Calculated properties

Compound; System; Method; Remark; Result
clean Ir(100) surface after uptake of 13.6 Cl atoms/nm²; simulation cell with a 1.18 nm² cross-section parallel to the surface; r2SCAN+rVV10; a rebuilt layer, which a real surface needn't reach; "average Bader atomic charge before the modification, for lifted surface Ir bonded to 6 of the added Cl -0.06 e; average Bader atomic charge after the modification, for lifted surface Ir bonded to 6 of the added Cl 1.05 e"
4H-SiC(000-1), with one H on each top C atom, after adsorbing 12.2 H per nm²; 0.98 nm² cell; r2SCAN+rVV10; "a rebuilt layer, which a real surface needn't reach; on the hexagonally stacked one of this polytype's two terraces"; "average Bader atomic charge before the modification, for lifted surface Si bonded to 3 of the added H 2.91 e; average Bader atomic charge after the modification, for lifted surface Si bonded to 3 of the added H 2.80 e; average length on the unmodified surface of the back bonds to C that stay intact, for surface Si later lifted and bonded to 3 added H 1.873 angstrom; Si–C bond length following modification, averaged over the intact back bonds of raised surface Si bonded to 3 added H 1.870 angstrom"
clean Al(100) surface after uptake of 9.4 S atoms/nm²; simulation cell with a 1.27 nm² cross-section parallel to the surface; r2SCAN+rVV10; a rebuilt layer, which a real surface needn't reach; "average Bader atomic charge before the modification, for lifted surface Al bonded to 4 of the added S 0.00 e; average Bader atomic charge after the modification, for lifted surface Al bonded to 4 of the added S 2.33 e; pre-modification mean bond distance of intact back bonds to Al for lifted surface Al coordinated by 4 added S 2.820 angstrom; mean interatomic distance r(Al–Al) in the intact back bonds once the surface is modified, for a lifted surface Al with 4 added S attached 3.125 angstrom"
a rearranged form of hydroxylated tetragonal SrTiO3(001), SrO-ended, with OH that bridge two Sr and lattice OH, after adsorbing 0.8 HCl per nm²; 1.21 nm² cell; r2SCAN+rVV10; a rebuilt layer, which a real surface needn't reach; "initial mean Bader charge of surface O later bonded to 1 added H -1.33 e; mean Bader charge of surface O bonded to 1 added H, after modification -1.27 e; initial mean bond distance to back-bonded Sr neighbours, intact bonds, for surface O that takes up 1 added H 2.533 angstrom; average backbond length to Sr after the modification for surface O bound to 1 of the added H (intact backbonds only) 2.621 angstrom"
clean monoclinic WO3(001) surface after O-to-S exchange at 1.8 sites per nm²; simulation cell with a 1.08 nm² cross-section parallel to the surface; r2SCAN+rVV10; -; "initial mean Bader charge of surface W later bonded to 1 added S 3.12 e; mean Bader charge of surface W bonded to 1 added S, after modification 2.80 e; initial mean bond distance to back-bonded O neighbours, intact bonds, for surface W that takes up 1 added S 2.007 angstrom; average backbond length to O after the modification for surface W bound to 1 of the added S (intact backbonds only) 2.008 angstrom"
AlN(0001) with 8.0 × 10¹⁴ HCl/cm² adsorbed on an initial termination of 75% Al–NH2 and 25% Al–NH3; simulation cell with a 1.00 nm² cross-section parallel to the surface; r2SCAN+rVV10; the polar slab has an unscreened field; "average Bader atomic charge before the modification, for lifted surface N bonded to 2 of the added H -1.52 e; average Bader atomic charge after the modification, for lifted surface N bonded to 2 of the added H -1.14 e"
initially clean β-Si3N4(10-10) with 9.1 H/nm² adsorbed; simulation cell with a 1.32 nm² cross-section parallel to the surface; r2SCAN+rVV10; a rebuilt layer, which a real surface needn't reach; "initial mean Bader charge of surface Si later bonded to 1 added H 3.12 e; mean Bader charge of surface Si bonded to 1 added H, after modification 3.12 e; initial mean bond distance to back-bonded N neighbours, intact bonds, for surface Si that takes up 1 added H 1.666 angstrom; average backbond length to N after the modification for surface Si bound to 1 of the added H (intact backbonds only) 1.731 angstrom"
Cl-for-OH exchanged Si(111) (2.6 per nm²) starting from one OH on every top Si; simulation cell with a 1.15 nm² cross-section parallel to the surface; r2SCAN+rVV10; -; "initial mean Bader charge of surface Si later bonded to 1 added Cl 0.88 e; mean Bader charge of surface Si bonded to 1 added Cl, after modification 0.53 e; mean interatomic distance, prior to modification, along the Si–Si back bonds that stay intact, for surface Si binding 1 added Cl 2.351 angstrom; mean interatomic distance along intact Si–Si back bonds in the modified surface, for surface Si binding 1 added Cl 2.344 angstrom"